DFT results

Formula	Symmetry	System	Method	Remark	Result
In-Ga-O in the amorphous phase (In:Ga at. ratio 1:2)	-	O atom (bonded to 3 Ga at 1.88 to 1.94 Å), defect-free, quenched sample 1	r2SCAN with semicore states	such values missed their lab check; a learned potential made the glass	nuclear quadrupole coupling constant C_Q of ¹⁷O 6.47 MHz
AlN	-	substitutional C impurity at the Al site, neutral, 1 unpaired electron, C relaxed off the site, 1e20 defects/cm³	PBEsol (partly with r2SCAN force constants) + T-matrix and Boltzmann transport	the same calculation in r2SCAN missed its lab check; leaves out scattering by the defect's spin or reorientation	average phonon-defect relaxation rate 1/τ at 2 THz, mass mismatch only 0.039 ns⁻¹; average phonon-defect relaxation rate 1/τ at 3 THz, mass mismatch only 0.19 ns⁻¹; average phonon-defect relaxation rate 1/τ at 4 THz, mass mismatch only 0.60 ns⁻¹; average phonon-defect relaxation rate 1/τ at 6 THz, mass mismatch only 3.3 ns⁻¹; average phonon-defect relaxation rate 1/τ at 8 THz, mass mismatch only 19 ns⁻¹; average phonon-defect relaxation rate 1/τ at 12 THz, mass mismatch only 62 ns⁻¹
amorphous In-Ga-Zn-O (In:Ga:Zn = 5:1:6)	-	O atom (bonded to 1 Ga and 2 Zn; 3.49 Å from the defect) at interstitial H (charge +1; as a hydroxyl; nearest metals Zn at 2.6 Å, In at 2.7 Å, In at 2.7 Å, In at 2.9 Å and Zn at 2.9 Å)	HSE06 on r2SCAN geometries	such values missed their lab check; a learned potential made the glass; the sign means little, as η is near 1	nuclear quadrupole coupling constant C_Q of ¹⁷O -5.28 MHz
(H2)_i in a-InZnO (In:Zn = 1:2)	-	mean over sites beside voids	DD-PBE0 + transition-state theory with r2SCAN prefactors	a learned potential made the glass; not checked against measurements	log10 of the lowest-barrier hop rate per second for H2 migration, charge 0, at 100 °C -2.9; log10 of the lowest-barrier hop rate per second for H2 migration, charge 0, at 250 °C 1.5; log10 of the lowest-barrier hop rate per second for H2 migration, charge 0, at 400 °C 3.9
θ-Al2O3	C2/m	aluminum–oxygen divacancy, charge 0, spin 1/2, on the Al site with 4 O at a mean 1.77 Å and the O site with 3 Al at a mean 1.83 Å, about Cs symmetry, nucleus: Al with 6 O at 1.85 to 2.04 Å, 1.89 Å from the atom with the most spin, mean of 2 alike	HSE06	-	²⁷Al quadrupolar coupling constant 3.43 MHz; EFG asymmetry parameter η 0.20; ∫(ρ↑ − ρ↓) dV over the atom's Voronoi cell -0.005 electrons; site-projected net spin of s character (PAW sphere) -0.003 electrons; spin-up minus spin-down p occupation in the atom's PAW sphere -0.005 electrons
gaseous AsFCl2	-	name: dichlorofluoroarsine	B2GP-PLYP-D3(BJ)//ωB97X-D3(BJ)	not checked against measurements	adiabatic ionization energy 10.80 eV; adiabatic electron affinity (AEA) 1.62 eV; vertical photodetachment energy of the anion 3.69 eV
a shorted capacitor of tetragonal (P4mm) BaTiO3 (001) between Ru-ended RuAl(001) electrodes	-	16 cation planes thick, ending in TiO2 below and BaO above, CsCl-type RuAl strained to fit the film, abrupt single-domain model, polarized toward the top interface	r2SCAN+rVV10	not checked against measurements	bulk-averaged out-of-plane polar cation–anion offset Δz_bulk 0.14 Å
CHCCHCHCC(ads) → CCHCHCC(ads) + CH(ads) on Ru(10-11)	-	-	r2SCAN+rVV10//rev-vdW-DF2	not checked against measurements	reaction energy with each species adsorbed separately -0.61 eV
gaseous CrO2Me2	-	name: dimethyldioxochromium	binary-encounter-Bethe (BEB) theory on Hartree-Fock orbitals with an ωB97M-V threshold	not checked against measurements; its ionization threshold is unsure; Hartree-Fock's electronic state may differ from DFT's	total electron-impact ionization cross section Q_ion(100 eV) 11.1 Å²; total electron-impact ionization cross section Q_ion(200 eV) 9.43 Å²; total electron-impact ionization cross section Q_ion(500 eV) 5.86 Å²; total electron-impact ionization cross section Q_ion(1000 eV) 3.64 Å²
HF(ads) on clean Pd(111)	-	coverage 0.95 per nm², intact	vdW-DF2	the same calculation in r2SCAN+rVV10 missed its lab check	ΔE_ads (negative means binding) -0.17 eV
free-standing (001) slab of polar orthorhombic (Pca21) HfO2 with 6 cation layers	-	polar axis c, in-plane lattice relaxed, with areas as cut, with 1 × (OH⁻ added on the positive face and H⁺ added on the negative face) per 26 Å² cell	LDA on r2SCAN+rVV10 geometries	not checked against measurements	surface formation energy (mean of both faces, relative to the crystal and free H2O at 0 K) 1.3 J m⁻²; energy measured from the monoclinic (P21/c) bulk and a reservoir of free H2O at 0 K 408.3 meV per cation; parent bulk phase energy with the monoclinic (P21/c) bulk set to zero 48.6 meV per cation
surface of dried amorphous SiO2, with exposed Si atoms under strain and 1.4 free OH per square nanometre	-	C atom (bonded to H, 2 C and Hf; one of 8 alike) of intact adsorbed Hf(MeCp)2Me(OMe), coverage 0.69 per nm²	r2SCAN+rVV10	one small patch, and a learned potential made the glass; the surface is metastable, as it has a lower form	bonded C–H distance 1.08 Å; smallest bond length d(C–C) 1.41 Å; C-C bond length (max) 1.42 Å; bonded C–Hf distance 2.49 Å; z coordinate relative to the highest non-hydrogen atom of the slab without adsorbate 0.5 Å